Calculated properties

When monoclinic AlGa3N3P (space group Pm) is calculated with DFT (r2SCAN), the ΔE_mix vs. Pm Al4N3P and Pm Ga4N3P is 27.21 meV/atom.